formula & space group & theory & result \\
\hline
GdURu$_{2}$ & #123 & DFT-r2SCAN & average Bader volume of Gd 17.8 Å^3; average Bader volume of U 18.4 Å^3; average Bader volume of Ru 21.5 Å^3 \\
Ag$_2$CeBa$_2$S$_5$ & C2/m, No. 12 & r²SCAN+rVV10 & average Bader volume of Ag 20.2 Å^3; average Bader volume of Ba 26.4 Å^3; average Bader volume of Ce 18.5 Å^3; average Bader volume of S 28.0 Å^3 \\
Sr$_{3}$CrAs$_{3}$ & #64 & r²SCAN+rVV10 & average Bader volume of Sr 20.9 Å^3; average Bader volume of Cr 13.3 Å^3; average Bader volume of As 41.0 Å^3 \\
Y$_{3}$Cu$_{4}$In$_{7}$ & #12 & DFT-r2SCAN & average Bader volume of Y 17.2 Å^3; average Bader volume of Cu 17.8 Å^3; average Bader volume of In 24.5 Å^3 \\
Ca$_{8}$SbAs$_{5}$ & #82 & r²SCAN+rVV10 & average Bader volume of Ca 14.6 Å^3; average Bader volume of Sb 45.5 Å^3; average Bader volume of As 39.9 Å^3 \\
Pd$_{2}$CuZn$_{3}$ & #164 & DFT-r2SCAN & average Bader volume of Pd 16.9 Å^3; average Bader volume of Cu 12.7 Å^3; average Bader volume of Zn 11.5 Å^3 \\
KCoMnS$_{3}$ & #11 & DFT-r2SCAN & average Bader volume of K 20.8 Å^3; average Bader volume of Co 11.8 Å^3; average Bader volume of Mn 11.0 Å^3; average Bader volume of S 28.7 Å^3 \\
TlVSbI$_{6}$ & #149 & r²SCAN+U+rVV10 & average Bader volume of Tl 33.0 Å^3; average Bader volume of V 13.6 Å^3; average Bader volume of Sb 23.2 Å^3; average Bader volume of I 48.4 Å^3 \\